Computed values

[PBE0-D3(BJ) on r²SCAN+rVV10 geometries] a-La2Hf2O7, one H2O molecule (remark: not checked against measurements; a learned potential made the glass; for the intact gas, which may also react with the glass; in some cells a lower site may be missing, or the energy may include a settling of the glass): solution energy at the lowest site (from the free gas, negative if bound, median over 2 cells) = -0.70 eV
[PBE0-D3(BJ) on r²SCAN+rVV10 geometries] a-Y2O3, one triplet O2 molecule (remark: not checked against measurements; a learned potential made the glass; the search can miss sites where the gas takes an electron or reacts; in some cells counted from a lower form of the glass, or the gas is partly an ion, which semilocal DFT favours, or some of the gas's spin passes to the glass, or another electronic state may be lower): solution energy at the lowest site (from the free gas, negative if bound, median over 5 cells) = 0.80 eV
[rev-vdW-DF2 on r²SCAN+rVV10 geometries] a-Sc2O3, one H2 molecule (remark: not checked against measurements; a learned potential made the glass; for the intact gas, which may also react with the glass): solution energy at the lowest site (from the free gas, negative if bound, median over 5 cells) = 0.50 eV
[PBE0-D3(BJ) on r²SCAN+rVV10 geometries] amorphous GeO2, one triplet O2 molecule (remark: not checked against measurements; a learned potential made the glass; the search can miss sites where the gas takes an electron or reacts): solution energy at the lowest site (from the free gas, negative if bound, median over 5 cells) = -0.19 eV
[PBE0-D3(BJ) on r²SCAN+rVV10 geometries] amorphous CaMgSi2O6, one He atom (remark: not checked against measurements; a learned potential made the glass): solution energy at the lowest site (from the free gas, negative if bound, median over 5 cells) = 0.05 eV
[rev-vdW-DF2 on r²SCAN+rVV10 geometries] a-ZnSnO3, one H2 molecule (remark: not checked against measurements; a learned potential made the glass; for the intact gas, which may also react with the glass; in some cells a lower site may be missing): solution energy at the lowest site (from the free gas, negative if bound, median over 3 cells) = 0.37 eV
[r²SCAN on r²SCAN+rVV10 geometries] BSG (Si30B8O72, B:Si = 4:15), one triplet O2 molecule (remark: not checked against measurements; the glass is a bond-switching model; the search can miss sites where the gas takes an electron or reacts): solution energy at the lowest site (from the free gas, negative if bound, median over 5 cells) = -0.11 eV
[r²SCAN on r²SCAN+rVV10 geometries] a-GeSe, one H2 molecule (remark: not checked against measurements; a learned potential made the glass): solution energy at the lowest site (from the free gas, negative if bound, median over 5 cells) = 0.09 eV
[rev-vdW-DF2 on r²SCAN+rVV10 geometries] a-GeS2, one Kr atom (remark: not checked against measurements; a learned potential made the glass): solution energy at the lowest site (from the free gas, negative if bound, median over 5 cells) = -0.18 eV
[rev-vdW-DF2 on r²SCAN+rVV10 geometries] a-Hf2Si2O5N2, one N2 molecule (remark: not checked against measurements; a learned potential made the glass): solution energy at the lowest site (from the free gas, negative if bound, median over 5 cells) = 0.18 eV
[r²SCAN+rVV10] low-density amorphous SiO2, one NO molecule (remark: not checked against measurements; the glass is a bond-switching model; the search can miss sites where the gas takes an electron or reacts): solution energy at the lowest site (from the free gas, negative if bound, median over 5 cells) = -0.31 eV, solution energy at the lowest site with zero-point energy (from the free gas, negative if bound, median over 5 cells) = -0.29 eV
[PBE0-D3(BJ) on r²SCAN+rVV10 geometries] amorphous Al3O3N, one Ne atom (remark: not checked against measurements; a learned potential made the glass): solution energy at the lowest site (from the free gas, negative if bound, median over 5 cells) = 0.77 eV
[r²SCAN on r²SCAN+rVV10 geometries] a-Si:H with C_H = 10 at.% (simulation cell: H12Si108), one Kr atom (remark: not checked against measurements; a learned potential made the glass): solution energy at the lowest site (from the free gas, negative if bound, median over 5 cells) = 0.47 eV